r2SCAN+D3(BJ) predicts that the (11-20) surface of KLiRhF6 (P312) (7.8 Å film) has an electron affinity of 7.12 eV.
r²SCAN predicts that an atomically thin sheet of SnI2 (stannous iodide) (C2/m, No. 12) (2 layers thick) has an electron affinity of 3.69 eV.
HSE06 gives InSb3Se6(010) surface (P21/m, No. 11) (film thickness 6.1 Å) (remark: doubtful) an electron affinity of 4.27 eV.
HISS predicts that rhombohedral divanadium trioxide(10-11) surface (film thickness 6.0 Å) has an electron affinity of 3.99 eV.
HSE06 gives W2RuSe4(001) surface (P-1, No. 2) (film thickness 13.4 Å) an electron affinity of 4.42 eV.
HSE06 predicts that Cd2CuP2O8(001) surface (P-1, No. 2) (film thickness 6.5 Å) has an electron affinity of 4.08 eV.
HSE06 gives the (11-20) surface of InGa2B2Sb5 (R3m) (4.1 Å film) an electron affinity of 3.78 eV.
HLE17 predicts that the (110) surface of CaInBr3 (Cmcm) (8.0 Å film) has an electron affinity of 3.43 eV.
HSE06 predicts that BaCaAs2(11-20) surface (P-6m2, No. 187) (film thickness 11.8 Å) has an electron affinity of 2.82 eV.
HSEsol gives an atomically thin sheet of MnPt2Se6 (C2/m, No. 12) (1L) an electron affinity of 4.92 eV.
MS0 gives Al5As3Sb2(010) surface (Cm, No. 8) (film thickness 6.2 Å) an electron affinity of 4.95 eV.
HSE03 gives a (110) thin film of PbZrF6 (lead hexafluorozirconate) (thickness ≈ 9 Å) an electron affinity of 2.84 eV.